crystal; space group; system; method; remark; result
gas-phase reaction Fe(CO)4(CNMe) → Fe(CO)3(CNMe) + CO; -; CNMe: methyl isocyanide; a collision-limit estimate on ωB97M(2)//PBE0-D3(BJ); "not checked against measurements; far from the other functionals; a ground state's spin is unsure"; "upper limit of log10 k∞ (k∞ in s⁻¹) at 200 °C -9.1; upper limit of log10 k∞ (k∞ in s⁻¹) at 300 °C -4.1; upper limit of log10 k∞ (k∞ in s⁻¹) at 400 °C -0.6"
the reaction C2H4* → CH2CH* + H* on Al-terminated D023-ZrAl3(110); -; -; rev-vdW-DF2; not checked against measurements; reaction energy with each species adsorbed separately 0.28 eV
hexagonal 2H-WS2 (P63/mmc) with W sites 4.17% occupied by Fe (7.7×10²⁰ dopants/cm³); -; bulk layered crystal, periodic array of neutral dopants, at the undoped r2SCAN+rVV10 lattice, site symmetry -6m2, no spin-orbit coupling; TASK on r2SCAN+rVV10 geometries; "not checked against measurements; another form is close in energy, and other methods may prefer it"; "dopant-induced CB edge shift (host-core reference) 0.045 eV; band-unfolding weight of the CBM state 86 %; Fe character of the CBM 9.4 %; CBM exchange splitting ΔEex (minority − majority) -0.111 eV"
third intermediate in the aqueous cleavage of the Ge-O bond of GeF3-OSi(OH)3 (a cluster model of a silicate of Ge) by OH⁻; -; "3 further explicit waters, etchant at 1 mol/L, associative path; at this point: adduct"; B3LYP-D4/C-PCM; -; r(Ge–O_leaving) 1.837 Å
Au interstitial in a-W64B20N16; -; relaxed from the largest voids, mean over sites; r2SCAN; "not checked against measurements; a learned potential made the glass; the glass settled further at some sites"; insertion energy relative to bulk Au 1.38 eV
hexagonal lanthana; -; vanadium on the La site, net spin 1 μB at charge +1 and 2 μB at charge 0; r2SCAN; "the host also self-traps holes; from an extrapolated curve; such barriers missed their lab check, and real ones can be far lower"; classical hole capture barrier at charge 0 from the configuration coordinate diagram 0.38 eV
a regular N atom near the interface of Si4O5N2 on Si(001); -; 0.6 Å into the Si from interface 1, total charge +1, reaction: H in a bond of the channel → H on the interface's N; HSE06; "one path at one site in one model; not checked against measurements"; energy barrier from the initial state to the transition state 1.39 eV
Ni/1T-PtS2 monolayer (single adatom); -; -; HSE06+D3(BJ)//r2SCAN+rVV10; the same calculation in r2SCAN+rVV10 missed its lab check on metal adatoms; adatom binding energy relative to the free atom (negative = bound) -1.913 eV
Cl occupying the oxygen site in amorphous 4:2:3 In-Ga-Zn oxide; -; mean over sites; HISS; "a learned potential made the glass; not checked against measurements; some of the neutral vacancies are shallow in r2SCAN, and may ionise in a larger cell"; Fermi level, counted upwards from the conduction band minimum, at which the ion takes two electrons and parts into a neutral O vacancy and a distant ion (charge +1) 0.27 eV
amorphous Ga2O3; -; "O atom (of a hydroxyl; neighbours Ga at 1.88 Å (which has 4 O), Ga at 1.96 Å (5 O); H at 0.982 Å; 0.98 Å from the defect) at interstitial H (charge +1; as a hydroxyl; nearest metals Ga at 2.5 Å, Ga at 2.5 Å, Ga at 2.7 Å, Ga at 2.9 Å and Ga at 3.1 Å)"; r2SCAN ΔSCF; "a learned potential made the glass; without the cell's charged background, about 0.2 eV higher per unit of positive charge"; O 1s chemical shift in binding energy, referenced to the average of all O sites in the defect-free film 1.58 eV
InGaZnO4 (R3m) with P on 11.1% of the Zn sites (1.4×10²¹ cm⁻³); -; crystal with Ga and Zn in separate layers, periodic array of neutral dopants, at the undoped r2SCAN lattice, site symmetry m, no spin-orbit coupling; HSE06 on r2SCAN geometries; "this method missed its lab check; the host is distorted throughout the cell; another form is close in energy, and other methods may prefer it"; "shift of the absorption onset to higher energy on filling the rigid bands of the undoped host with as many electrons 1.341 eV; optical effective mass for the same electron doping modeled by a rigid Fermi-level shift in the undoped host 0.455 m0; unscreened Drude plasma frequency of the pure host with equivalent rigid-band electron doping 2.03 eV"
NiSi; Pnma; randomly placed Zr atoms on Si sites, 6.2 per 100 lattice sites, or 12% of the Si sites, atoms at rest, averaged over directions; r2SCAN + Kubo-Greenwood on PBEsol geometries; "many defects may have changed form on relaxing; a cell changed shape, which a film might not allow"; "residual (zero-temperature) resistivity 171 μΩ-cm; ρ_res/c (c = defect concentration) 27 μΩ cm per % of sites"
β-Si3N4(0001) with 6.0 NH2 and 6.0 NH per nm²; -; "C atom (in a molecule with no bond to the surface; bonded to H, 2 C and Hf; one of 10 alike) of intact adsorbed HfCp2Cl2, coverage 0.67 per nm²"; r2SCAN+rVV10; -; "C-H bond distance 1.08 Å; lower end of the C–C bond-length range 1.41 Å; max. C-C bond distance 1.42 Å; C-Hf bond distance 2.49 Å; height relative to the topmost heavy atom of the surface before adsorption 2.7 Å"
initially bare rutile GeO2(110), after adsorbing 8.4 HBr per nm²; -; removal of one surface atom as GeBr4(g), 1.07 nm² cell; RPBE//r2SCAN+rVV10; "not checked against measurements; a rebuilt layer, which a real surface needn't reach; an upper bound; sensitive to the slab's thickness"; removal energy at the easiest site found, with any ligands taken from the surface -0.94 eV
amorphous indium gallium zinc oxide with an atomic ratio of In:Ga:Zn = 2:3:1; -; Ga atom (bonded to 4 O at 1.83 to 1.86 Å) (the 2nd highest in coupling of 3 such), defect-free, quenched sample 7; r2SCAN; "such values missed their lab check; a learned potential made the glass"; "⁷¹Ga quadrupole coupling constant (C_Q) 11.8 MHz; electric-field-gradient (EFG) asymmetry η 0.24"
one S atom on free-standing monolayer 1H-MoS2 with two S vacancies, one in each face and as close as they can be; -; -; RPBE-D3(0) on r2SCAN+rVV10 geometries; "r2SCAN+rVV10 missed the one such barrier measured; bonds of the sheet break open; only between two bound sites, not for getting free; assumes that the spin changes freely; leaving the opening costs more; changing places with one of the sheet's atoms may be far easier; partly strain, at r2SCAN+rVV10's lattice constant"; penetration barrier through the sheet from the landing site 2.73 eV